Computed values

Compound  Space group  Case  Functional  Remark  Result
substitutional N on an O site with added F near the amorphous HfO2/amorphous In2O3 interface  -  in the amorphous In2O3, 2.3 Å away from interface 1  HSE06  one site in one model; includes a wider rearrangement of the stack; its depth differs with its charge; an unsure charge correction; not checked against measurements  energy required to remove the F atom to a free neutral atom at fixed defect charge +6 4.30 eV
the reaction CHCHCHCHCH* → CHCHCH* + C2H2* on Al-terminated NiAl(100)  -  -  rev-vdW-DF2  this method missed its lab check  intrinsic activation energy of the surface step, from the adsorbed reactant 0.74 eV
4H-SiC  P63mc  B on Si's site next to interstitial O, 4H polytype, charge -1, Cs symmetry, local vibrational mode: the highest of 5, shared by the defect's O and B  r²SCAN  -  ¹¹B→¹⁰B isotope shift of the harmonic frequency for the defect's B atom 10.6 cm⁻¹; harmonic ¹⁶O → ¹⁸O isotope shift for the defect O atom -39.1 cm⁻¹; change in harmonic vibrational frequency when carbon-13 replaces one carbon-12 atom 1.42 Å from the defect's oxygen -10.8 cm⁻¹
amorphous In-Ga-Zn oxide (In:Ga:Zn = 1:2:1)  -  O atom (bonded to 3 In and 1 Zn at 2.08 to 2.19 Å), defect-free, quenched sample 7  LAK on r2SCAN geometries  such values missed their lab check; a learned potential made the glass  nuclear quadrupole coupling constant C_Q of ¹⁷O 4.14 MHz
zinc telluride (ZnTe)  -  Al-Al pair (AlZn–AlZn), charge 0, Cs symmetry, local vibrational mode: the 3rd highest of 5  HSE06 at r2SCAN's lattice  -  harmonic frequency calculated in the 64-atom host supercell with one k-point 302 cm⁻¹
bare (010) surface of NiSi (space group Pnma, b < a and b < c)  -  C atom (bonded to 3 H and C; 2.9 Å above the adsorbate-free surface's top heavy atom; one of 2 alike) of intact adsorbed SiH2(NEt2)2, at a coverage of 0.44/nm²  PBEsol ΔSCF on r2SCAN+rVV10 geometries  its lab check passed, but had no case like this; the thin slab distorts; the surface is metastable, as it has a lower form  binding energy of the C 1s photoemission line (zero at the Fermi level, calibrated using one measured line) 284.93 eV
amorphous indium gallium zinc oxide with an atomic ratio of In:Ga:Zn = 2:1:3  -  Zn atom (bonded to 4 O at 1.96 to 2.06 Å), non-defective cell, melt-quench realization 3  r2SCAN with semicore states  such values missed their lab check; a learned potential made the glass  C_Q(⁶⁷Zn) -16.8 MHz
aluminum nitride (AlN)  -  Al-site Ta (TaAl), q = +1, spin 1/2, defects at 1×10²⁶ m⁻³, phonon-electron scattering omitted, mean over crystal directions  r2SCAN + T-matrix and Boltzmann transport  this method missed its lab check on dopants that give free carriers; leaves out scattering by the defect's spin or reorientation; the force constants are rough  lattice thermal conductivity κ_L at 300 K in the mass-only approximation for defect scattering 122 W m⁻¹ K⁻¹
Al diffusion along the Σ7 (321)[-111] symmetric tilt grain boundary in fcc Rh  -  -  RPBE  the same calculation in r2SCAN missed its lab check  relative stability of substitutional Al (energy above the lowest-energy Al state there) 0.00 eV; energy difference between the substitutional Al–vacancy pair on Rh sites and the most stable state of Al there 0.83 eV; excess energy of interstitial or interstitialcy Al over the most favorable Al state there 0.81 eV
amorphous oxide of In and Zn in the atomic ratio 1:5  -  O atom (bonded to 1 In and 3 Zn; 3.59 Å from the defect) at an O vacancy holding two H (charge +2; as one H on metal and a hydroxyl; the missing O was bonded to 4 Zn; nearest metals Zn at 1.9 Å, Zn at 2.0 Å, Zn at 2.2 Å, Zn at 2.4 Å and Zn at 2.7 Å)  LAK on r2SCAN geometries  such values missed their lab check; a learned potential made the glass  nuclear quadrupole coupling constant C_Q of ¹⁷O 4.83 MHz
regular Si-Si bond with added NH near the interface of SiO2 on Si(001)  -  in the amorphous SiO2, 0.2 Å away from interface 2  HSE06  one site in one model; a lower structure may be missing; not checked against measurements  binding energy of NH at the defect relative to a free NH radical (positive if bound), same charge 0 before and after 4.50 eV; binding energy (positive if bound) relative to a free NH radical, Fermi level at the VBM of Si 4.50 eV; E_b relative to an isolated NH radical (positive if bound), E_F at midgap of Si 4.50 eV; E_bind (gas-phase NH radical reference, >0 = bound), E_F = E_CBM of Si 4.50 eV
surface reaction SiH2Cl2_ad → SiH2Cl_ad + Cl_ad on Si-terminated TaSi2(10-12) in the presence of 6.5 coadsorbed I per nm²  -  slab cell with a surface area of 1.53 nm²  RPBE//rev-vdW-DF2  the surface itself rearranges; an adsorbed state may be short-lived; it may split as it lands; the layer rearranges into a higher form than its reference, and a lower one may exist; the search may have missed a lower arrangement of the layer; the reactant is unbound in this method, so this means little  intrinsic activation energy of the surface step, from the adsorbed reactant 3.07 eV